Calculated properties

Task: estimate the HSE06 on r2SCAN geometries result for a Ga atom (bonded to 4 O; 2.73 Å from the defect) at interstitial H (charge -1; as H on metal; nearest metals Zn at 1.8 Å, In at 2.0 Å, In at 2.4 Å, Ga at 2.7 Å and Ga at 2.7 Å) in a-InGaZnO<sub>4</sub> model prepared by cooling at 3 K/ps (remark: such values missed their lab check; a learned potential made the glass; usually not the lowest form at this charge).
Answer: quadrupole coupling C_Q of ⁷¹Ga 10.6 MHz

Q: What does LAK on r2SCAN geometries give for a Ga atom (bonded to 4 O; 3.25 Å from the defect) at interstitial H (charge -1; as H on metal; nearest metals Zn at 1.7 Å, Zn at 1.9 Å, Ga at 2.4 Å, Ga at 3.2 Å and Zn at 3.3 Å) in amorphous Ga-Zn oxide (Ga:Zn = 1:1) (remark: such values missed their lab check; a learned potential made the glass; usually not the lowest form at this charge)?
A: The quadrupole coupling C_Q of ⁷¹Ga is 21.9 MHz.

Task: estimate the r2SCAN result for a Ga atom (bonded to 5 O; 2.65 Å from the defect) at interstitial H (charge +1; as a hydroxyl; nearest metals Ga at 2.2 Å, Ga at 2.5 Å, Ga at 2.7 Å, In at 2.8 Å and Ga at 3.3 Å) in In-Ga-Zn oxide (amorphous, 2:2:1 metal atomic ratio) (remark: such values missed their lab check; a learned potential made the glass).
Answer: quadrupole coupling C_Q of ⁷¹Ga -8.6 MHz and field-gradient asymmetry η 0.48

Task: estimate the HSE06 on r2SCAN geometries result for a Ga atom (bonded to 4 O at 1.80 to 1.92 Å) in In-Ga-Zn oxide (amorphous, 5:1:6 metal atomic ratio) (non-defective cell, melt-quench realization 4) (remark: such values missed their lab check; a learned potential made the glass).
Answer: quadrupole coupling C_Q of ⁷¹Ga 23.2 MHz

Task: estimate the r2SCAN result for a Ga atom (bonded to 4 O; 3.45 Å from the defect) at interstitial H (charge -1; as a hydroxyl; nearest metals In at 2.8 Å, In at 2.8 Å, In at 2.9 Å, In at 3.0 Å and In at 3.1 Å) in In-Ga-Zn oxide (amorphous, 2:1:1 metal atomic ratio) (remark: such values missed their lab check; a learned potential made the glass; it may ionize in a larger cell; metals trap two of the electrons, and in HSE06 such forms are almost never as stable as charge +1; includes a lasting rearrangement of the glass).
Answer: quadrupole coupling C_Q of ⁷¹Ga 25.3 MHz and field-gradient asymmetry η 0.34

Task: estimate the LAK on r2SCAN geometries result for a Ga atom (bonded to 4 O at 1.83 to 1.87 Å) in In-Ga-Zn oxide (amorphous, 3:1:1 metal atomic ratio) (non-defective cell, melt-quench realization 4) (remark: such values missed their lab check; a learned potential made the glass).
Answer: quadrupole coupling C_Q of ⁷¹Ga -14.9 MHz

Q: What does LAK on r2SCAN geometries give for a Ga atom (bonded to 4 O; 3.74 Å from the defect) at an O vacancy holding one H (charge -1; as H on metal; the missing O was bonded to 1 In, 1 Ga and 2 Zn; nearest metals Zn at 1.4 Å, Ga at 1.6 Å, Zn at 2.3 Å, In at 2.4 Å and Ga at 3.4 Å) in In-Ga-Zn oxide (amorphous, 1:3:2 metal atomic ratio) (remark: such values missed their lab check; a learned potential made the glass; it may ionize in a larger cell; metals trap two of the electrons, and in HSE06 such forms are almost never as stable as charge +1)?
A: The quadrupole coupling C_Q of ⁷¹Ga is -10.8 MHz.

Q: What does LAK on r2SCAN geometries give for a Ga atom (bonded to 4 O; 2.63 Å from the defect) at an O vacancy holding two H (charge +2; as one H on metal and a hydroxyl; the missing O was bonded to 3 Ga; nearest metals Ga at 1.8 Å, Ga at 1.9 Å, Ga at 2.2 Å, Ga at 2.8 Å and Ga at 2.9 Å) in amorphous Ga2O3 (remark: such values missed their lab check; a learned potential made the glass)?
A: The quadrupole coupling C_Q of ⁷¹Ga is 28.4 MHz.